| Compound | Case | Method | Remark | Molecular adsorption energy (negative if bound) [eV] |
|---|---|---|---|---|
| clean W(110) | ZrCl4 adsorbed on a full inhibitor layer of butanethiol (bound by BuSH → C4H9S* + ½ H2; 6.1 per nm²), less one molecule per cell,, 1.48 nm² cell | optB88-vdW//r²SCAN+rVV10 | not checked against measurements; it binds more strongly between the inhibitors; the reference layer relaxed to a lower form | -0.63 |
| aminated monoclinic HfO2(001), with 3.8 bridging NH2 and 3.8 bridging OH per nm² | HfCl4 adsorbed on a full inhibitor layer of aniline (bound by aniline + NH2* → C6H6N* + NH3; 3.8 per nm²), 1.06 nm² cell | rev-vdW-DF2//r²SCAN+rVV10 | not checked against measurements; the slab has a lower form | -0.47 |
| TiN (100), bare | MoCl5 adsorbed on a full inhibitor layer of iodoethane (bound by EtI → C2H5* + I*; 1.7 per nm²), 1.78 nm² cell | optB88-vdW//r²SCAN+rVV10 | not checked against measurements; its electronic state is in doubt; the inhibitors move aside, over an unknown barrier | -4.98 |
| amorphous Al2O3 surface bearing 7.2 OH groups per nm² | MoO2Cl2 adsorbed on a full inhibitor layer of trimethoxy(phenyl)silane (bound by SiPh(OMe)3 + H* → SiC8H11O2* + CH4O; 1.8 per nm²), 1.11 nm² cell | optB88-vdW//r²SCAN+rVV10 | not checked against measurements; one patch of a glass that a learned potential made; the slab has a lower form | -0.82 |
| clean Ru(0001) | tricarbonyl(trimethylenemethane)ruthenium adsorbed on a full inhibitor layer of diethyl sulfide (bound by Et2S → C2H5S* + C2H5*; 2.5 per nm²), 1.57 nm² cell | optB88-vdW//r²SCAN+rVV10 | not checked against measurements | -0.83 |
| bare C54 TiSi2(001) surface | (1-ethyl-1,4-cyclohexadiene)(ethylbenzene)ruthenium adsorbed, 1.57 nm² cell | rev-vdW-DF2//r²SCAN+rVV10 | not checked against measurements; the adsorbed molecule has a nearly broken bond; the slab has a lower form | -3.22 |
| a-Si3N4 slab terminated by NH2 (4.3 nm⁻²) and NH (4.3 nm⁻²) | bis(ethylcyclopentadienyl)ruthenium adsorbed on a full inhibitor layer of pinacolborane (bound by HBpin + H* → BC6H12O2* + H2; 1.7 per nm²), 1.16 nm² cell | optB88-vdW//r²SCAN+rVV10 | not checked against measurements; one patch of a glass that a learned potential made; the slab has a lower form | -0.98 |
| clean Ir(111) | MoCl5 adsorbed on a full inhibitor layer of aniline (bound by aniline → aniline*; 1.3 per nm²), less one molecule per cell,, 1.59 nm² cell | r²SCAN+rVV10 | not checked against measurements | -4.37 |
| amorphous Si2N2O with 1.7 NH2, 3.4 OH and 3.4 NH per nm² | tetrakis(tert-butoxo)hafnium adsorbed, 1.18 nm² cell | r²SCAN+rVV10 | not checked against measurements; a lower, reacted state exists; crowded by its periodic images; one patch of a glass that a learned potential made; the slab has a lower form | -1.33 |
| GaN(0001) surface terminated by OH on three quarters of the top Ga and by H2O on the remaining quarter | RuO4 adsorbed, 1.05 nm² cell | r²SCAN+rVV10 | not checked against measurements; the polar slab has an unscreened field; the slab has a lower form | -0.47 |
| native oxide of tungsten, modeled as amorphous WO3 with 4.1 OH per nm² | MoCl5 adsorbed on a full inhibitor layer of 3-hexyne (bound by hexyne + H* → C6H11*; 2.7 per nm²), 1.46 nm² cell | HSE06-D3(BJ)//r²SCAN+rVV10 | not checked against measurements; one patch of a glass that a learned potential made | -0.86 |
| amorphous SiO2 surface bearing 4.1 OH groups per nm² | dicarbonyl(cyclopentadienyl)(ethyl)ruthenium adsorbed on a full inhibitor layer of bis(dimethylamino)dimethylsilane (bound by SiMe2(NMe2)2 + H* → SiC4H12N* + C2H7N; 2.1 per nm²), less one molecule per cell,, 1.45 nm² cell | optB88-vdW//r²SCAN+rVV10 | not checked against measurements; one patch of a glass that a learned potential made; the reference layer relaxed to a lower form; the slab has a lower form | -1.02 |
| H/4H-SiC(0001) (one H on every first-layer Si) | methoxo(methyl)bis(methylcyclopentadienyl)hafnium adsorbed, 0.98 nm² cell | rev-vdW-DF2//r²SCAN+rVV10 | not checked against measurements; on the hexagonally stacked one of this polytype's two terraces | -0.59 |
| clean Cu(100) | (cyclopentadienyl)tris(dimethylamido)hafnium adsorbed, 1.01 nm² cell | r²SCAN+rVV10 | crowded by its periodic images; the adsorbed molecule has a nearly broken bond | -1.89 |
| Cu2O(100) with 5.6 bridging OH per nm² (a model of copper's native oxide), carrying the product of O-H* + WF6 → O-WF5* + HF | H2 adsorbed, 1.43 nm² cell | r²SCAN+rVV10 | not checked against measurements | -0.10 |
| bare Mo(110) | (tert-butylimido)tris(dimethylamido)tantalum adsorbed on a full inhibitor layer of aniline (bound by aniline → C6H6N* + ½ H2; 2.6 per nm²), 1.54 nm² cell | optB88-vdW//r²SCAN+rVV10 | not checked against measurements | -1.12 |
| clean Pt(111) | MoCl5 adsorbed on a full inhibitor layer of butanethiol (bound by BuSH → C4H9S* + ½ H2; 5.4 per nm²), 1.67 nm² cell | optB88-vdW//r²SCAN+rVV10 | not checked against measurements; the adsorbed precursor is ionized, so this holds only at about one per cell | -1.38 |
| hydroxylated (0001) surface of hexagonal La2O3 with 10.0 OH groups per nm² | MoO2Cl2 adsorbed, 1.20 nm² cell | optB88-vdW//r²SCAN+rVV10 | not checked against measurements; includes a surface proton's move; the slab has a lower form; the surface has many forms, and lower ones may exist | -2.92 |
| amorphous InGaZnO4 with 6.9 OH per nm² | MoF6 adsorbed, 1.16 nm² cell | optB88-vdW//r²SCAN+rVV10 | not checked against measurements; a lower, reacted state exists; includes a rearrangement of the surface; one patch of a glass that a learned potential made; the slab has a lower form | -1.97 |
| hydroxylated w-ZnO(0001) with 5.6 bridging OH nm⁻² | tricarbonyl(trimethylenemethane)ruthenium adsorbed, 1.08 nm² cell | r²SCAN+rVV10 | not checked against measurements; a lower, reacted state exists; includes a rearrangement of the surface; the polar slab has an unscreened field | -0.69 |
| Si(110) slab with one H adsorbed on each Si atom of the top layer | MoOCl4 adsorbed, 1.25 nm² cell | HSE06-D3(BJ)//r²SCAN+rVV10 | not checked against measurements; an electron probably moves on adsorption; its electronic state is in doubt | -0.72 |
| RuO2 (110), bare | HfCl4 adsorbed on a full inhibitor layer of aniline (bound by aniline → C6H6N* + H*; 1.7 per nm²), less one molecule per cell,, 1.18 nm² cell | optB88-vdW//r²SCAN+rVV10 | not checked against measurements; its electronic state is in doubt; r2SCAN+rVV10's magnetism here may be an artefact | -3.40 |